cubic Y2O3, Cl substitutional on O, charge -1, spin 1, about C1 symmetry, nucleus: Cl with 4 Y at 2.54 to 2.75 Å and 2 O at 2.90 Å, part of the defect, 2.66 Å from the atom with the most spin | r²SCAN on HSE06 geometries | ³⁵Cl NQCC: -5.28 MHz | atomic spin population (Voronoi partitioning): 0.013 electrons
GaP [F-43m], Ni on Ga's site at the Ga core of the 30° Shockley partial, Burgers vector 1/6⟨112⟩, line along ⟨110⟩, glide plane (111), core structure: glide set, with its core atoms paired along the line, one defect per 15.4 Å of line | HSE06 on r²SCAN geometries (remark: the same calculation in r2SCAN missed its lab check in Si) | defect–dislocation binding energy at midgap EF, q = 0 at the core and q = -1 in the bulk, positive for attraction: 0.43 eV | defect–dislocation interaction energy at defect charge q = 0, with attraction counted as positive: 1.17 eV | defect–dislocation interaction energy at defect charge q = -1, with attraction counted as positive: -0.07 eV